Al7N3Sb4 [R3] by DFT (r2SCAN) → average electron effective mass 0.44 mₑ
ordered AlAs₀.₂₅Sb₀.₇₅ [P3m1, No. 156] by DFT-PBEsol (remark: doubtful: the gap is so narrow that the bands may be inverted) → average electron effective mass 0.10 mₑ
Ca₂LaTaSe₆ [R3̄, No. 148] by GAM (remark: doubtful) → average electron effective mass 0.68 mₑ
AlGaSnI₆ [R3, No. 146] by PBEsol+D3(BJ) (remark: doubtful) → average electron effective mass 0.69 mₑ
ordered In₀.₂Sc₀.₂Al₀.₆N [R3m, No. 160] by DFT-PBEsol → average electron effective mass 0.29 mₑ
KRhS2 [P-3m1] by AM05 → average electron effective mass 0.44 mₑ
Rb₂CsNbSe₄ [I4̄2m, No. 121] by AM05 → average electron effective mass 1.06 mₑ
SP₂O₆F₂ [P3̄, No. 147] by rVV10 → average electron effective mass 3.32 mₑ
ScNbO₄ [Pnc2, No. 30] by MVS (remark: doubtful) → average electron effective mass 2.68 mₑ
Li6PO5I [F-43m] by HLE16 → average electron effective mass 0.62 mₑ
NaCuMgSnSe₄ [I4̄, No. 82] by HISS → average electron effective mass 0.20 mₑ
Ba₂SrCdS₄ [Cmmm, No. 65] by WC → average electron effective mass 0.21 mₑ
CsKSe [P4₂/mmc, No. 131] by DFT (r2SCAN) → average electron effective mass 0.35 mₑ
CsAuO2 [C2/m] by r2SCAN+rVV10 (remark: doubtful: it relaxed to a cell whose proportions differ from the given one's by over 8%) → average electron effective mass 1.28 mₑ
FrRbLuInI₆ [F4̄3m, No. 216] by DFT (LDA) → average electron effective mass 0.32 mₑ
ordered Mo₀.₇₅W₀.₂₅O₃ [P1, No. 1] by DFT (r2SCAN) (remark: doubtful) → average electron effective mass 1.01 mₑ
ZrPt₂S₆ [C2/m, No. 12] by rVV10 → average electron effective mass 0.77 mₑ
Hf₄N₄At₃Br [Fmm2, No. 42] by rVV10 → average electron effective mass 0.43 mₑ
Rb2SeBr4 [I4/mmm] by rSCAN → average electron effective mass 0.69 mₑ
RbNa₂CuO₂ [I4/mmm, No. 139] by DFT-PBEsol → average electron effective mass 0.71 mₑ
ordered Ge₀.₂Si₀.₈C [I4̄m2, No. 119] by mBJ (remark: doubtful) → average electron effective mass 0.32 mₑ
Ag₂SiSe₂Te [Cmc2₁, No. 36] by DFT (LDA) → average electron effective mass 0.08 mₑ
LiNbO3-type MgTiO₃ by hybrid DFT (HSE06) → average electron effective mass 1.71 mₑ
ordered Cu₂ZnSi₀.₅Ge₀.₅S₄ [Pm, No. 6] by r2SCAN+rVV10 → average electron effective mass 0.26 mₑ